DFT results

| Crystal | System | Method | Remark | Result |
|---|---|---|---|---|
| N-doped amorphous In-Zn-O (one N_O, In:Zn = 1:3) | charge -1, as a nitride ion, with N bonded to Zn at 1.91 Å, Zn at 1.93 Å, Zn at 1.93 Å, Zn at 1.96 Å | r²SCAN | a learned potential made the glass | highest harmonic frequency from a partial Hessian of the defect atoms only 596 1/cm; net charge on that N (Bader partitioning) -1.50 e |
| Cl interstitial in amorphous In-Ga-Zn-O (In:Ga:Zn = 2:1:2) | charge -1, as a chloride ion, with Cl bonded to Zn at 2.26 Å, Ga at 2.37 Å | r²SCAN | a learned potential made the glass | highest harmonic frequency from a partial Hessian of the defect atoms only 286 1/cm; net charge on that Cl (Bader partitioning) -0.64 e |
| one added water molecule (whole or as two hydroxyls) in amorphous Ga-Zn oxide (Ga:Zn = 2:1) | charge 0, as two hydroxyls, with O bonded to Ga at 1.88 Å, Ga at 1.95 Å, and O bonded to Ga at 1.83 Å | r²SCAN | a learned potential made the glass | highest harmonic frequency from a partial Hessian of the defect atoms only 3571 1/cm; mean Bader atomic charge QB of the specified O atoms -1.31 e |
| fluorine incorporated in place of oxygen in the amorphous InGaZnO₄ network | charge -1, as a fluoride ion, with two electrons trapped near it, with F bonded to Zn at 1.96 Å, Ga at 2.06 Å | r²SCAN | a learned potential made the glass; the ion has left its site, so it's more like an interstitial near a neutral vacancy | highest harmonic frequency from a partial Hessian of the defect atoms only 382 1/cm; net charge on that F (Bader partitioning) -0.81 e |
| F interstitial in amorphous In-Ga-Zn-O (In:Ga:Zn = 2:2:1) | q = -1, Zn–F–In bridging fluoride, 1.96 Å to Zn and 2.10 Å to In | r²SCAN | a learned potential made the glass | highest harmonic frequency from a partial Hessian of the defect atoms only 472 1/cm; net charge on that F (Bader partitioning) -0.80 e |
| substitutional F at the O site in a-InGaZnO with In:Ga:Zn = 5:1:6 | charge +1, as a fluoride ion, with F bonded to In at 2.10 Å, In at 2.20 Å, Zn at 2.34 Å | r²SCAN | a learned potential made the glass | highest harmonic frequency from a partial Hessian of the defect atoms only 417 1/cm; net charge on that F (Bader partitioning) -0.80 e |
| incorporated water (one molecule, as H2O or two hydroxyls) in amorphous In-Ga-Zn-O with [In]:[Ga]:[Zn] = 3:1:1 | charge 0, as a whole molecule, with O bonded to In at 2.33 Å, In at 2.59 Å | r²SCAN | a learned potential made the glass | highest harmonic frequency from a partial Hessian of the defect atoms only 3047 1/cm; net charge on that O (Bader partitioning) -1.30 e |
| interstitial F in amorphous In-Ga oxide (In:Ga = 3:1) | charge -1, as a fluoride ion, with F bonded to In at 2.07 Å, In at 2.08 Å | r²SCAN | a learned potential made the glass | highest harmonic frequency from a partial Hessian of the defect atoms only 482 1/cm; net charge on that F (Bader partitioning) -0.78 e |
| substitutional Cl at the O site in a-InGaZnO with In:Ga:Zn = 1:3:2 | charge -1, as a chloride ion, with two electrons trapped near it, with Cl bonded to Ga at 2.47 Å, Zn at 2.65 Å | r²SCAN | a learned potential made the glass; the ion has left its site, so it's more like an interstitial near a neutral vacancy | highest harmonic frequency from a partial Hessian of the defect atoms only 225 1/cm; net charge on that Cl (Bader partitioning) -0.66 e |
| incorporated water (one molecule, as H2O or two hydroxyls) in amorphous In-Ga-Zn-O with [In]:[Ga]:[Zn] = 1:3:6 | charge 0, as two hydroxyls, with O bonded to Ga at 1.86 Å, Ga at 1.90 Å, and O bonded to Zn at 1.97 Å, Zn at 2.04 Å, Zn at 2.07 Å | r²SCAN | a learned potential made the glass | highest harmonic frequency from a partial Hessian of the defect atoms only 3664 1/cm; mean Bader atomic charge QB of the specified O atoms -1.27 e |
| substitutional F at the O site in a-InGaZnO with In:Ga:Zn = 4:1:1 | charge -1, as a fluoride ion, with two electrons trapped near it, with F bonded to In at 2.19 Å, In at 2.26 Å, In at 2.28 Å | r²SCAN | a learned potential made the glass; in a larger cell the conduction band may take its electrons | highest harmonic frequency from a partial Hessian of the defect atoms only 384 1/cm; net charge on that F (Bader partitioning) -0.81 e |
| F interstitial in amorphous In-Ga-Zn-O (In:Ga:Zn = 2:1:1) | q = -1, Ga–F–In bridging fluoride, 2.05 Å to Ga and 2.41 Å to In | r²SCAN | a learned potential made the glass | highest harmonic frequency from a partial Hessian of the defect atoms only 310 1/cm; net charge on that F (Bader partitioning) -0.82 e |
| Cl-doped amorphous In-Ga-O (one Cl_O, In:Ga = 1:1) | charge +1, as a chloride ion, with Cl bonded to In at 2.53 Å, In at 2.56 Å, In at 2.59 Å | r²SCAN | a learned potential made the glass | highest harmonic frequency from a partial Hessian of the defect atoms only 290 1/cm; net charge on that Cl (Bader partitioning) -0.65 e |
| interstitial O in amorphous Ga2O3 | charge -2, as an oxide ion, with O bonded to Ga at 1.97 Å, Ga at 2.02 Å, Ga at 2.03 Å, Ga at 2.12 Å | r²SCAN | a learned potential made the glass | highest harmonic frequency from a partial Hessian of the defect atoms only 539 1/cm; net charge on that O (Bader partitioning) -1.33 e |
| substitutional Cl at the O site in a-InGaZnO with In:Ga:Zn = 10:1:1 | charge +1, as a chloride ion, with Cl bonded to In at 2.48 Å, In at 2.54 Å, In at 2.55 Å, In at 2.57 Å | r²SCAN | a learned potential made the glass | highest harmonic frequency from a partial Hessian of the defect atoms only 291 1/cm; net charge on that Cl (Bader partitioning) -0.64 e |
| fluorine interstitial (F_i) in amorphous Ga-Zn oxide with Ga:Zn = 1:2 | q = -1, μ3-fluoride, Zn–F = 2.04, 2.11, 2.15 Å | r²SCAN | a learned potential made the glass | highest harmonic frequency from a partial Hessian of the defect atoms only 328 1/cm; net charge on that F (Bader partitioning) -0.80 e |